DFT results

Calculations on a Ca₂Si(001)/SrSi₆N₈(010) stack with r2SCAN+rVV10 with HSE06 band edges yield a ΔEv (Ca₂Si relative to SrSi₆N₈) of 2.20 eV and a ΔEc (Ca₂Si relative to SrSi₆N₈) of -1.56 eV. Calculations on a SnO₂(101)/Te₂O₅(10-1) stack, coincidence cell 4 with r2SCAN+rVV10 with HSE06 band edges yield a ΔEv (SnO₂ relative to Te₂O₅) of -0.355 eV and a ΔEc (SnO₂ relative to Te₂O₅) of -0.837 eV.